Mn2Ir intermetallic [P-1] by DFT (r2SCAN) -> E_f -0.38 eV/atom
titanium chromium arsenide TiCrAs [P-62m] by DFT (r2SCAN) -> maximum atomic magnetic moment μ_max 2.55 μB, J_s 0.55 T, abs((N_↑ − N_↓)/(N_↑ + N_↓)) at E_F 51 %, energy change from FM to the most stable non-FM ordering 39 meV per magnetic atom
HfTi2Mn8Zn intermetallic [Cm], (1 1 1) facet by DFT (r2SCAN) -> surface energy γ 1.97 J/m²
indium gallium aluminum oxide InGa2AlO6 [C2] by DFT (r2SCAN) -> density ρ 5.65 g/cm³, energy relative to competing phases 19 meV/atom, crystal binding energy relative to isolated atoms 5.19 eV/atom
β-SeO2 by r2SCAN+rVV10 -> computed energy gap 4.15 eV
MnInSi [P4/nmm] by DFT (r2SCAN) -> density ρ 6.56 g/cm³, energy relative to competing phases 174 meV/atom, crystal binding energy relative to isolated atoms 3.48 eV/atom, density of states at the Fermi level 0.51 per eV per atom
CoPt2Te4 [Fd-3m] by vdW-DF-cx -> volume 23.2 Å^3/atom
titanium zinc silicide Ti2Zn3Si [P4/mmm] by DFT (r2SCAN) -> E_f -0.34 eV/atom